{"formula": "wurtzite Al0.67Sc0.33N(0001) film sandwiched between two Al(111) electrodes under short-circuit boundary conditions", "case": "8 cation planes thick, ordered alloy with zigzag chains of the rarer cation, fcc Al strained to fit the film, abrupt single-domain model, with 1 N added for each outermost cation at its top interface, polarized toward the top interface", "xc": "LDA on r²SCAN+rVV10 geometries", "remark": "the same calculation in HSE06 missed its lab check; an electrode reconstructed; a band edge is near the Fermi level in r2SCAN+rVV10, so carriers may spill into the film", "Φn (P pointing away from the interface) [eV]": 0.47, "electron Schottky barrier height with polarization pointing toward the interface [eV]": -0.15, "Φp (P pointing away from the interface) [eV]": 2.16, "EF − EV at the interface that the polarisation points towards [eV]": 2.78}
{"formula": "Co on free-standing pristine 1L 1H-WSe2 under +4% biaxial strain (tensile)", "xc": "HSE06+rVV10 on r²SCAN+rVV10 geometries", "remark": "not checked against measurements; a trap on the path costs more to leave", "out-of-plane migration barrier through the layer from the landing site [eV]": 0.64}